Computed values

According to DFT-r2SCAN, PbMgSSe [No. 10] has an energy of formation of -0.95 eV per atom.
At the DFT-r2SCAN level, the gallium vanadium selenide GaVSe4 [No. 30] shows an energy of formation of -0.47 eV per atom.
According to DFT-r2SCAN, In3AlN2As2 [No. 6] has an energy of formation of -0.20 eV per atom.
According to SevenNet-0 (machine-learned potential), the strontium lead oxide Sr4Pb3O10 [No. 139] has an energy of formation of -1.80 eV per atom.
At the DFT-PBEsol level, Ba2GeS3 [No. 15] shows an energy of formation of -1.46 eV per atom.
According to PET-MAD-S 1.6 (machine-learned potential), Nb3Au2 [I4/mmm] has an energy of formation of -0.18 eV per atom.
At the WC level, dicobalt silicide [No. 194] (remark: doubtful: it includes the strain energy of another functional's geometry) shows an energy of formation of -0.40 eV per atom. Experimentally, Co2Si (Co2Si type, orthorhombic, Pnma) has a formation enthalpy of -27.6 kcal/mol.
At the DFT (LDA) level, the La-Ni-Pt-Sn compound LaNiPtSn2 [No. 129] (remark: doubtful: it includes the strain energy of another functional's geometry) shows an energy of formation of -0.75 eV per atom.
According to MACE-MPA-0 (machine-learned potential), the La-Rh-Au-Ga compound LaRhAuGa2 [No. 129] has an energy of formation of -0.76 eV per atom.
According to DFT-PBEsol, the barium yttrium nitride Ba5YN6 [No. 12] has an energy of formation of -0.30 eV per atom.
According to BEEF-vdW, K3Rb3H4F2 [No. 5] (remark: doubtful: it includes the strain energy of another functional's geometry) has an energy of formation of -1.09 eV per atom.
According to SOGGA, Zr4N4AtI3 [No. 2] (remark: doubtful: it includes the strain energy of another functional's geometry) has an energy of formation of -1.55 eV per atom.
At the DFT-PBEsol level, MgCd3S2Se2 [No. 160] shows an energy of formation of -0.76 eV per atom.
At the DFT-HSE06 level, NaCaSbCl6 [No. 149] shows an energy of formation of -1.65 eV per atom.
At the SevenNet-l3i5 (machine-learned potential) level, TaNb3S5Te3 [P3m1] (remark: doubtful: it includes the strain energy of another functional's geometry) shows an energy of formation of -0.76 eV per atom.
At the DFT-PBEsol level, Mg2Mn2S3Se [No. 12] shows an energy of formation of -0.93 eV per atom.
According to WC, ZrScRu7 [Cm] (remark: doubtful: it includes the strain energy of another functional's geometry) has an energy of formation of -0.08 eV per atom.
According to GAM, In4Al2SbAs5 [P3m1] has an energy of formation of 0.06 eV per atom.
According to DFT-r2SCAN, the potassium gold selenide KAuSe [No. 63] has an energy of formation of -0.85 eV per atom.
According to DFT-HSE06, MnNi2InN [P4/mmm] (remark: doubtful: it includes the strain energy of another functional's geometry) has an energy of formation of -0.17 eV per atom.
According to DFT-r2SCAN, Hf3Zr3GeSi2 [No. 189] has an energy of formation of -0.68 eV per atom.
According to DFT-r2SCAN, the niobium molybdenum chromium nitride Nb2MoCrN4 [No. 187] has an energy of formation of -0.77 eV per atom.
At the rev-vdW-DF2 level, B3N [Cmmm] shows an energy of formation of 0.53 eV per atom.
According to DFT-HSE06, ZrAu2Al [Fm-3m] has an energy of formation of -0.59 eV per atom.
According to RPA@r²SCAN, the copper zinc silicide Cu2ZnSi2 [No. 12] has an energy of formation of 0.13 eV per atom.
At the DFT-PBEsol level, VSi2 [Pnma] shows an energy of formation of -0.43 eV per atom. When VSi2 (hexagonal, P6222) is measured, the formation enthalpy is -125.6 kJ/mol.
At the DFT-PBEsol level, the ruthenium nickel silicide RuNi4Si5 [No. 65] shows an energy of formation of -0.43 eV per atom.
At the DFT-PBEsol level, Mg2Zn6SeSTe6 [No. 8] shows an energy of formation of -0.61 eV per atom.
At the MACE-MPA-0 (machine-learned potential) level, the Fe-Co-Pd compound Fe2Co4Pd [No. 160] shows an energy of formation of 0.10 eV per atom.
According to DFT-PBEsol, the barium yttrium tin oxide Ba2Y2Sn2O [No. 139] has an energy of formation of -1.47 eV per atom.
According to DFT-PBEsol, the Ru-Co compound RuCo6 [No. 12] has an energy of formation of 0.12 eV per atom.
At the r²SCAN+D3(BJ) level, C5H8NO3PS [No. 14] shows an energy of formation of -0.60 eV per atom.